We ran r2SCAN ΔSCF on r2SCAN+rVV10 geometries on a Si atom (in SiH3; bonded to 3 H, and to O of the surface) of the adsorbed product of the step O-H* + SiH3(NiPr2) → O-SiH3* + HNiPr2 on dimerized (100) face of Si0.5Ge0.5, each dimer carrying OH on its silicon atom and H on its germanium atom, with the OH groups zigzagging from side to side along the row (0.82 nm⁻² coverage) (remark: its lab check passed, but had no case like this; one random arrangement of the alloy; the product may have lower forms) and found that its core-level Si 2p3/2 binding energy (from the vacuum level of the adsorbate-free surface, calibrated to one measured line) is 105.96 eV, its core-level Si 2p3/2 binding-energy shift (relative to the substrate's own line) is 2.33 eV, its initial-state part of the Si 2p3/2 shift (relative to the substrate's own line) is 0.29 eV and its final-state (screening) part of the Si 2p3/2 shift (relative to the substrate's own line) is 2.04 eV.
When the point defect O(i) in ferroelectric orthorhombic HfO2 (charge 0, at a 3-fold site of O, C1 symmetry, local vibrational mode: the only one, mainly a stretch of O-O) is calculated with PBEsol at r2SCAN's lattice (remark: its lab check passed, but had no case like this), the harmonic wavenumber is 914 cm-1.
We ran rev-vdW-DF2//r2SCAN+rVV10 on the etch step (*CH2)(*O)2SiF + H(g) → (*CH2)(*O)SiF• + *OH (H• breaking the Si-O back bond, from the O side; CH2 in place of one of the site's O neighbours) on α-cristobalite SiO2(101) slab terminated by 4.9 single Si–OH groups per nm² of surface (computational cell spanning 1.63 nm² in the surface plane) (remark: not checked against measurements) and found that its reaction energy (from the separated reactants to the product) is 0.96 eV.
We ran HSE06 on Hf on Al's site next to Mg on Al's site in α-Al2O3 (R-3c) (charge -1, spin 1/2, about C3 symmetry, nucleus: O with 3 Al at 1.83 to 1.96 Å and 1 Hf at 2.05 Å, 2.05 Å from the atom with the most spin, mean of 3 alike) and found that its principal ¹⁷O hyperfine value (smallest in size) is 4.71 MHz, its principal ¹⁷O hyperfine value (middle in size) is 4.79 MHz, its principal ¹⁷O hyperfine value (largest in size) is -5.06 MHz and its core-polarization part of the isotropic ¹⁷O hyperfine coupling is 1.48 MHz.
We ran r2SCAN+rVV10 on the point defect Zn(Bi) in rhombohedral Bi2Te3 and found that its distance from the Zn atom to its nearest neighbour, Te (charge -1) is 2.60 Å and its displacement of the Zn atom from the lattice site (charge -1) is 1.21 Å.
We ran DD-r2SCAN on the point defect Te(O) in bixbyite In2O3 (Ia-3) (most favourable atomic arrangement for each defect charge) (remark: not checked against measurements) and found that its relaxation volume (charge 0) is 25.8 Å³, its slope of the formation energy with tensile biaxial strain in the (001) plane (charge 0, minimum over orientations) is -340 meV/%, its slope of the formation energy with tensile biaxial strain in the (001) plane (charge 0, maximum over orientations) is -223 meV/%, its slope of the formation energy with tensile strain under uniaxial stress along [110] (charge 0, minimum over orientations) is -184 meV/% and its slope of the formation energy with tensile strain under uniaxial stress along [110] (charge 0, maximum over orientations) is -42 meV/%.
When atomic O adsorbed on Al/Cu-terminated η2-CuAl(001) (axes b < c < a) is calculated with rev-vdW-DF2, the net Bader charge on the adsorbate is -1.62 e, the work function change on adsorption (one adsorbate per 1.23 nm²) is 0.29 eV and the highest harmonic wavenumber of the adsorbate is 589 cm-1.
We ran LC-ωPBE-D3(BJ)/SMD//B3LYP-D4 on the aqueous cleavage of the Ti-N bond of Ti(OH)3-NHTi(OH)3 (a cluster model of the oxidised surface of a nitride of Ti) by water (helped by NH3) (hydrolytic pathway, 1 M etchant, 3 added explicit waters) (remark: this method missed its lab check; the metal has fewer neighbors than in many solids, so may react far more easily than its film; the metal may hold too few waters; ωB97M-V's barriers on metals are below measured ones; forms with a further bridge, which can be much lower, were left out) and found that its Gibbs energy barrier at 25 °C (largest rise from the reactants or any minimum reached first) is 24.0 kJ/mol and its log10 of the Eyring rate per bond in s⁻¹ (25 °C, 1 mol/L of etchant) is 8.6.
When Mg(B)–Si(B) in zinc-blende BN (charge +1, spin 1/2, about Cs symmetry, nucleus: B with 4 N at 1.54 to 1.56 Å, 1.54 Å from the atom with the most spin) is calculated with DD-PBE0 on HSE06 geometries, the isotropic ¹¹B hyperfine coupling a is -18.1 MHz, the axial ¹¹B hyperfine coupling b (A∥ = a + 2b) is 1.60 MHz, the quadrupole coupling eQVzz/h of ¹¹B is 0.47 MHz and the net spin on the atom (in its Voronoi cell) is -0.005 electrons.
We ran HSE06 on S(Ge)–Sn(Ge) in Ge (most favourable atomic arrangement for each defect charge) and found that its transition level above valence band (+2/+1) is 0.27 eV, its pressure coefficient of the transition level's height above the valence band (+2/+1) is 8 meV/GPa and its pressure coefficient of the transition level's depth below the conduction band (+2/+1) is 43 meV/GPa.
When an O atom (bonded to 1 In and 3 Zn; 2.60 Å from the defect) at interstitial H (charge -1; as H on metal; nearest metals Zn at 2.0 Å, In at 2.0 Å, Zn at 2.0 Å, Zn at 2.3 Å and Zn at 3.1 Å) in non-crystalline In-Zn oxide of metal composition In:Zn = 2:1 is calculated with r2SCAN (remark: such values missed their lab check; a learned potential made the glass; it may ionize in a larger cell; usually not the lowest form at this charge), the quadrupole coupling C_Q of ¹⁷O is 2.70 MHz and the field-gradient asymmetry η is 0.28.
When an N atom (in C4H10NSi; bonded to 2 C and Si) of reacted SiH3(NEt2) (split into C4H10NSi (on Rh) and 3 × H (on Rh)) on bare (111)-oriented rhodium surface (1.01 nm⁻² coverage) is calculated with RPBE ΔSCF on r2SCAN+rVV10 geometries (remark: not checked against measurements; other products may be lower), the core-level N 1s binding-energy shift (relative to N bonded to 2 C and Si in gaseous SiH3(NEt2), after adding the adsorbate-free surface's work function) is -0.84 eV.
We ran transition-state theory on r2SCAN+rVV10 on a single adatom of W on Al(111) with one quarter of its top-layer sites taken by In (remark: not checked against measurements; a lower route may have been missed; the adatom is metastable, as it's lower once it enters or rearranges the surface; functionals disagree on its spin; the added element's arrangement is assumed; the prefactor is assumed, and may be tenfold off) and found that its rate per path of exchange with a surface atom (25 °C) is 4.7 s⁻¹, its rate per path of exchange with a surface atom (100 °C) is 1600 s⁻¹, its rate per path of exchange with a surface atom (250 °C) is 1.3e+06 s⁻¹ and its rate per path of exchange with a surface atom (400 °C) is 6e+07 s⁻¹.
We ran ωB97M-V//r2SCAN+rVV10 on the reaction Ga* + 3 F* + THF(g) → Ga vacancy + GaF3(THF)(g) at a top Ga atom (originally bonded to 5 F) on fivefold site on the (01-12) surface of GaF3 (simulation cell with a 2.01 nm² cross-section parallel to the surface) (remark: not checked against measurements) and found that its overall reaction energy per atom removed is 3.08 eV.
We ran HSE06 on Li on Al's site next to S on N's site in wurtzite AlN (P63mc) (charge 0, spin 1/2, about Cs symmetry, nucleus: Li with 3 N at 1.88 to 2.21 Å and 1 S at 2.17 Å, part of the defect, 2.21 Å from the atom with the most spin) and found that its isotropic ⁷Li hyperfine coupling a is -2.85 MHz, its axial ⁷Li hyperfine coupling b (A∥ = a + 2b) is 3.35 MHz, its quadrupole coupling eQVzz/h of ⁷Li is 0.44 MHz, its field-gradient asymmetry η is 0.51, its net spin on the atom (in its Voronoi cell) is 0.030 electrons and its net p spin on the atom (in its PAW sphere) is 0.003 electrons.
We ran HSE06+D3(BJ)//r2SCAN+rVV10 on a 2-atom In cluster on bare rutile TiO2(110) (lowest form found, unreacted with the surface) (remark: the same calculation in r2SCAN+rVV10 missed its lab check; the program warned about an electronic state; depends on the slab's thickness) and found that its binding energy per atom against isolated adatoms (positive if bound) is -0.04 eV, its energy to detach one atom as an isolated adatom is -0.09 eV and its binding energy per atom against free atoms (positive if bound) is 2.34 eV.